Simulation summary

According to vdW-DF-C09, a (10-10) slab of La3CoAl3Sn2 in P-62m, No. 189 (t_film = 12.8 Å) has a mean density of states in a window of roughly ±0.2 eV centred on E_F of 0.687 states/eV per atom.
At the DFT-PBEsol level, a thin (010)-oriented layer of Ag3MnF7 (about 11 Å thick, orientation given in the ordered crystal's axes, with copper in place of the outermost silver) shows a mean density of states in a window of roughly ±0.2 eV centred on E_F of 0.185 states/eV per atom, a spin polarisation near the Fermi level of 95.35 % and a largest local magnetic moment (spin contribution) of 2.812 μB.
According to DFT-HSE06, a thin (001)-oriented layer of La5P4As (parent-cubic {110} orientation, thickness of about 11 Å, with replacement of the outermost lanthanum by scandium) has a mean density of states in a window of roughly ±0.2 eV centred on E_F of 0.380 states/eV per atom.
According to DFT-r2SCAN, the (110) surface of Pd3CuZn in Cmcm (7.9 Å film) (remark: doubtful) has a mean density of states in a window of roughly ±0.2 eV centred on E_F of 0.397 states/eV per atom.
At the DFT-HSE06 level, a (110) slab of Au2GaSb in I-42d, No. 122 (t_film = 9.6 Å) shows a mean density of states in a window of roughly ±0.2 eV centred on E_F of 0.368 states/eV per atom.
At the DFT-HSE06 level, Pd3NiCu2 in P4/mmm, No. 123 shows a mean density of states in a window of roughly ±0.2 eV centred on E_F of 0.370 states/eV per atom, a spin polarisation near the Fermi level of -54.08 % and a largest local magnetic moment (spin contribution) of 1.179 μB.
According to vdW-DF2, a (110) slab of Ta4NbMo5 in P4/mmm, No. 123 (t_film = 4.5 Å) (remark: doubtful) has a mean density of states in a window of roughly ±0.2 eV centred on E_F of 1.501 states/eV per atom.
According to r2SCAN+SOC, the (0001) surface of TaRh3 in P63/mmc (4.4 Å film) has a mean density of states in a window of roughly ±0.2 eV centred on E_F of 1.027 states/eV per atom.
At the DFT-HSE06 level, a (100) film of WPd3 (about 9 Å thick ({0001} on the underlying hexagonal axes), with Pt for the outermost Pd) shows a mean density of states in a window of roughly ±0.2 eV centred on E_F of 0.465 states/eV per atom.
At the BEEF-vdW level, the (100) surface of PtSbAs in P21/c (12.5 Å film) shows a mean density of states in a window of roughly ±0.2 eV centred on E_F of 0.321 states/eV per atom.
At the DFT-HSE06 level, PdAu2Al6 in Immm shows a mean density of states in a window of roughly ±0.2 eV centred on E_F of 0.280 states/eV per atom.
At the SCAN+rVV10 level, Au2AgZn in P4/mmm, No. 123 shows a mean density of states in a window of roughly ±0.2 eV centred on E_F of 0.262 states/eV per atom and an average v_F of 10.77 10⁵ m/s.